Computed values

According to transition-state theory on r²SCAN+rVV10, MoCl5 adsorbed on a full inhibitor layer of (dimethylamino)trimethylsilane (bound by SiMe3(NMe2) → SiC5H14N* + ½ H2; 2.0 per nm²) on bare Rh(111) (0.99 nm² cell) (remark: not checked against measurements; r2SCAN+rVV10's magnetism here may be an artefact; the inhibitors move aside, over an unknown barrier; with estimated vibrations) has a Arrhenius activation energy of molecular desorption (400 °C) of 3.93 eV, a log10 of the prefactor of molecular desorption in s⁻¹ (400 °C) of 18.4, a log10 of the rate constant of molecular desorption in s⁻¹ (250 °C) of -19.5, a log10 of the rate constant of molecular desorption in s⁻¹ (400 °C) of -11.0 and a log10 of the rate constant of molecular desorption in s⁻¹ (550 °C) of -5.7.